Simulation summary

formula; space group; system; functional; remark; me* [m0]; experiment
CdHgZn2S4; #8; under biaxial strain of -3% in the (100) plane, other dimensions fixed; AM05; -; 0.13; -
Ga2CS; #160; -; DFT-PBE; -; 0.32; -
Pb2AlNbO6; #123; -; PW91; doubtful; 0.40; -
RbSbO2; C2/c; on the lattice of CsSbO2; DFT-PBE; -; 0.89; -
HfGeSi2O8; Imm2; +2% biaxial strain in the (001) plane; AM05; -; 0.36; -
Bi2InGaO6; #187; -; DFT-PBE; -; 0.40; -
AlIn3O6; R3; -; DFT-PBEsol; -; 0.20; -
AlAsO4; #154; using the AlPO4 cell parameters; DFT-PBEsol; -; 0.49; -
2H-WSe2; -; -; PBE+D3(BJ); -; 0.45; -
SnO2; #152; under biaxial strain of +1% in the (10-10) plane, other dimensions fixed; r2SCAN+D3(BJ); -; 0.33; unstrained SnO2 (P42/mnm): electron mass 0.3 m_e (density-of-states)
W2S3Te; #26; -2.4% uniaxial deformation along [100]; PBE+D3(BJ); doubtful; 0.48; -
MgSiO3; #12; -; DFT (LDA); -; 0.44; -
Ba2ZrTiO6; #123; -; r2SCAN+rVV10; doubtful; 0.74; -
GeTi2O6; #21; -; PBE+U; -; 1.39; -
HfSnS4; #156; +1% equibiaxial strain in (0001); DFT-PBE; -; 0.57; -
MoCrO6; #38; +3.6% equibiaxial strain in (001); DFT-PBEsol; doubtful; 1.70; -
TaN; #109; -; DFT-r2SCAN; -; 0.47; -
ZrSiC2; #186; -; DFT-PBE; -; 0.23; -
Ga4Se3S; #156; -; PBEsol+D3; -; 0.16; -
GeSi3O8; #65; +0.8% equibiaxial strain in (001); rev-vdW-DF2; -; 0.41; -
Mg2CdIn2SiO8; Cm; +0.8% biaxial strain in the (001) plane; DFT-r2SCAN; -; 0.30; -
Li2SnWO6; #83; -; DFT-PBEsol; -; 0.39; -
CaTiO3; #38; -; RPBE; -; 0.84; -
CdMgS2; P3m1; -; DFT-PBEsol; -; 0.19; -